- cubic Y2O3 [Ia-3], P on Y's site, on the 24d site with 6 O neighbours at a mean 2.28 Å: G0W0 from r2SCAN + r2SCAN relaxation energies (remark: the host's gap may be too narrow; not converged with the cell's size; not checked against measurements) E(0/2+) - E_VBM 4.00 eV
- monoclinic hafnia, S_{O} defect, 4e Wyckoff site with mixed coordination by hafnium (3) and oxygen (1), ⟨d⟩ = 2.19 Å over all neighbours: HSE06 (remark: an unsure finite-size correction; the host's gap may be too narrow) E(4+/6+) - E_VBM 1.02 eV, E_CBM - E(4+/6+) 4.66 eV
- zinc-blende SiGe [F-43m], Ta on Si's site, an ordered alloy, net spin 0 μB at charge +1 and 1 μB at charge 0, in a metastable form at charge +1: HISS (remark: this method missed its lab check) E(0/+) - E_VBM 0.18 eV, E_CBM - E(0/+) 1.17 eV
- interstitial O in amorphous In-Ga-Zn-O with an In:Ga:Zn atomic ratio of 3:2:1, at a site where it rests at charge 0 as a peroxide ion, with O bonded to In at 2.13 Å, and O bonded to In at 2.26 Å, In at 2.36 Å, In at 2.37 Å: HSE06 (remark: a learned potential made the glass; not checked against measurements, and a related check on crystals missed; one site in one model) E(2-/0) - E_VBM 1.81 eV
- diamond-cubic germanium, O_{i}-N_{Ge} complex, ground-state configuration in each charge state: DD-r2SCAN E(0/+) - E_VBM 0.07 eV, d(ET − EV)/dp, +1/0 level 40 meV/GPa, pressure coefficient of the depth of the (+1/0) charge transition level below the conduction band edge 9 meV/GPa
- bixbyite In2O3 [Ia-3], Zn on In's site, on the 24d site with 6 O neighbours at a mean 2.19 Å: r2SCAN with HSE06 band edges (remark: the host's gap may be too narrow; the carriers probably lie mostly on the host's atoms; this method missed its lab check) E(+/2+) - E_VBM 0.58 eV, E_CBM - E(+/2+) 2.02 eV, E(0/+) - E_VBM 0.88 eV, E_CBM - E(0/+) 1.73 eV, E(-/0) - E_VBM 1.28 eV, E_CBM - E(-/0) 1.32 eV
- a vacancy of S in free-standing monolayer GeS (puckered): HSE06 (remark: such values missed their lab check) E(0/+) - E_VBM 0.33 eV, E_CBM - E(0/+) 2.13 eV, Fermi-level position of the +1/0 charge-state transition, with the vacuum level as zero -5.26 eV, E(-/0) - E_VBM 2.08 eV, E_CBM - E(-/0) 0.38 eV, Fermi-level position of the 0/-1 charge-state transition, with the vacuum level as zero -3.51 eV
- zirconium atom replacing selenium in a free-standing 1T-ZrSe2 monolayer: HSE06 (remark: the carrier is lower when delocalised; such values missed their lab check) E(2-/-) - E_VBM 1.54 eV, E_CBM - E(2-/-) -0.33 eV, Fermi-level position of the -1/-2 charge-state transition, with the vacuum level as zero -4.64 eV
- 4H-silicon carbide, Os_{Si} defect, at a hexagonal (h) Si lattice site, total spin moment 0 μB in the 0 charge state and 1 μB in the -1 charge state: DD-r2SCAN E(-/0) - E_VBM 2.97 eV, E_CBM - E(-/0) 0.54 eV
- sapphire (aluminum oxide), Co_{Al} defect, ground-state configuration in each charge state: r²SCAN (remark: not checked against measurements) E(-/0) - E_VBM 3.07 eV, d(ET − EV)/dp, 0/-1 level 34 meV/GPa, pressure coefficient of the depth of the (0/-1) charge transition level below the conduction band edge 16 meV/GPa
- IGZO (InGaZnO4) [P2/m, No. 10], V_{In}-Li_{Zn} complex, with an ordered cation distribution, In sublattice site surrounded by 6 O at 2.19 Å on average, net spin moment 3 μB when the charge is +1 and 2 μB when it is 0: DD-r2SCAN (remark: the same atoms are lower as another defect) E(0/+) - E_VBM 1.03 eV, E_CBM - E(0/+) 3.05 eV
- Br on Se's site in free-standing monolayer 1T-PtSe2: dielectric-dependent range-separated hybrid r2SCAN (remark: such values missed their lab check) E(0/+) - E_VBM 1.21 eV, E_CBM - E(0/+) 1.26 eV, Fermi-level position of the +1/0 charge-state transition, with the vacuum level as zero -5.23 eV, E(-/0) - E_VBM 2.11 eV, E_CBM - E(-/0) 0.36 eV, Fermi-level position of the 0/-1 charge-state transition, with the vacuum level as zero -4.33 eV